Q: What does rev-vdW-DF2 give for the reaction CF3CO* → CF3* + CO* on Rh(111) precovered with 4.0 I per nm² (1.01 nm² cell)?
A: The d_TS(C–C) of the breaking bond is 2.11 angstrom, the rigid-slab imaginary frequency at the first-order saddle point, given as a positive number is 346 cm-1, the net Bader charge of the adsorbate at the transition state is -0.67 e and the ZPE difference between transition state and initial state is -0.09 eV.

Task: estimate the rev-vdW-DF2 result for CH2CCCHCH2CHC* → CCHCH2CHC* + CH2C* on Ir(111).
Answer: d_TS(C–C) of the breaking bond 1.89 angstrom, rigid-slab imaginary frequency at the first-order saddle point, given as a positive number 646 cm-1, net Bader charge of the adsorbate at the transition state -0.78 e and ZPE difference between transition state and initial state -0.06 eV

Task: estimate the rev-vdW-DF2 result for CCCHCHC(C)CC* → CHCHCC* + CCCC* on Ru(10-15).
Answer: d_TS(C–C) of the breaking bond 2.10 angstrom, rigid-slab imaginary frequency at the first-order saddle point, given as a positive number 342 cm-1, net Bader charge of the adsorbate at the transition state -2.27 e and ZPE difference between transition state and initial state -0.13 eV

Task: estimate the rev-vdW-DF2 result for the reaction cyclo[C(CC)CCHCHCHCH]* → cyclo[CCCHCHCHCH]* + C2* on Mo(111).
Answer: d_TS(C–C) of the breaking bond 2.02 angstrom, rigid-slab imaginary frequency at the first-order saddle point, given as a positive number 298 cm-1, net Bader charge of the adsorbate at the transition state -2.47 e and ZPE difference between transition state and initial state -0.07 eV

Task: estimate the rev-vdW-DF2 result for the elementary step CCCCC* + * → CCC* + C2* on Si-terminated CoSi2(111) (remark: the surface itself rearranges).
Answer: d_TS(C–C) of the breaking bond 2.21 angstrom, rigid-slab imaginary frequency at the first-order saddle point, given as a positive number 281 cm-1, net Bader charge of the adsorbate at the transition state -4.30 e and ZPE difference between transition state and initial state -0.05 eV

Q: What does rev-vdW-DF2 give for CH3CCHCCH(a) → CH3CCHC(a) + CH(a), NiSi(111), Ni/Si termination?
A: The d_TS(C–C) of the breaking bond is 2.50 angstrom, the rigid-slab imaginary frequency at the first-order saddle point, given as a positive number is 190 cm-1, the net Bader charge of the adsorbate at the transition state is -3.01 e and the ZPE difference between transition state and initial state is -0.08 eV.

Q: What does rev-vdW-DF2 give for the reaction CH3C* → CH3* + C* on Si-terminated hexagonal MoSi2(10-11)?
A: The d_TS(C–C) of the breaking bond is 2.00 angstrom, the rigid-slab imaginary frequency at the first-order saddle point, given as a positive number is 496 cm-1, the net Bader charge of the adsorbate at the transition state is -2.04 e and the ZPE difference between transition state and initial state is -0.08 eV.

Q: What does rev-vdW-DF2 give for the reaction C2* → 2 C* on Ni(111)?
A: The d_TS(C–C) of the breaking bond is 2.00 angstrom, the rigid-slab imaginary frequency at the first-order saddle point, given as a positive number is 352 cm-1, the net Bader charge of the adsorbate at the transition state is -0.87 e and the ZPE difference between transition state and initial state is -0.05 eV.

Q: What does rev-vdW-DF2 give for the reaction CH3C* → CH3* + C* on Si-terminated NiSi2(111) (remark: a stray imaginary mode, so a lower structure may lie near)?
A: The d_TS(C–C) of the breaking bond is 2.08 angstrom, the rigid-slab imaginary frequency at the first-order saddle point, given as a positive number is 512 cm-1, the net Bader charge of the adsorbate at the transition state is -1.56 e and the ZPE difference between transition state and initial state is -0.11 eV.